Simulation summary

When the (100) surface plane of CrPd₈ [I4/mmm] (t_film = 16.4 Å) is calculated with DFT-r2SCAN (remark: not the ground state), the work function Φ is 4.73 eV.
When a 2D sheet of Na₂PdCl₆ [R3̄] (4 monolayers) is calculated with HSE06+D3, the electron affinity χ is 5.78 eV.
When a (110) film of K2NaZnF6 (about 9 Å thick, with Cl for the outermost F) is calculated with PBEsol+D3(BJ), the work function Φ is 6.10 eV.
When Cu₈Al₁₅NiO₃₂ [R3̄m] is calculated with DFT-r2SCAN, the a-axis length is 11.40 Å and the lattice constant c is 14.05 Å.
We ran DFT-r2SCAN on a neutral Ir-on-In antisite in MgIr2In [P4/mmm] (32-atom cell) and found that its N(E) within ~0.4 eV of EF is 0.418 states/eV per atom.
We ran DFT-PBEsol on Cd2Hg4Se3S3 [P1] and found that its alloy formation enthalpy from the Cc parent compounds CdHg₂Se₃ and CdHg₂S₃ is 5.987 meV atom⁻¹.
When the neutral point defect V_O in rutile-type RuO₂ (24-atom supercell, O-rich conditions) is calculated with DFT-r2SCAN (remark: doubtful: it includes the strain energy of another functional's geometry), the formation energy is 3.93 eV.
When the (100) surface of Ni5Sn [Cmmm] (7.3 Å film) is calculated with DFT-PBEsol, the computed bandgap is 0.00 eV.